First-principles data

When the (010) face of monoclinic Ag2 Al1 in Cm (4.4 Å slab) is calculated with HISS (remark: doubtful: it includes the strain energy of another functional's geometry), the surface energy γ is 1.1 J m-2.
We ran DFT-r2SCAN on Se substituting for Br (site 2 of 2) in Cs5HBr4 in Fmmm (1 in 12) (remark: doubtful: the cells may differ in a second way, such as a distortion that only some of them made, so their differences needn't come from the stated change) and found that its ⟨d⟩ from the doped site to its 6 NNs is 3.612 Å.
When a S-on-O substitution (next to 1 Bi and 2 Ga) in orthorhombic Bi1 Ga1 O4 in Cmmm (1 of 16 replaced) is calculated with DFT-HSE06 (remark: doubtful: it includes the strain energy of another functional's geometry), the substitution energy is 3.2 eV.
We ran DFT-PBEsol on trigonal Mo6 Ta2 Ti1 in P-31m and found that its average volume per atom is 16 A^3/atom.
We ran PET-OMAD-S (machine-learned potential) on Ag3Zn3Ga2 in C2/m (remark: doubtful: it relaxed to a cell whose proportions differ from the given one's by over 8%) and found that its bulk modulus is 86 GPa.
We ran DFT-r2SCAN on a Nb-on-W substitution in B2 W0.5Mo0.5 (dopant: Nb, 6.25%) and found that its near-Fermi-level density of states (DOS, window half-width ≈ 0.4 eV) is 0.468 states/eV per atom.
When TaIr in Pmma is calculated with MS-PBEl, the near-Fermi-level density of states (DOS, window half-width ≈ 0.4 eV) is 0.751 states/eV per atom.
When a Co-on-Si substitution in orthorhombic Cu2 S3 Si1 in Cmc21 (dopant: Co, 25%) is calculated with DFT-r2SCAN, the cell length a is 10.88 Å, the unit-cell edge length b is 6.344 Å, the c-axis lattice parameter is 6.075 Å, the ⟨d⟩ from the doped site to its 4 NNs is 2.219 Å and the ΔV_atom/V_atom is 0.098 %.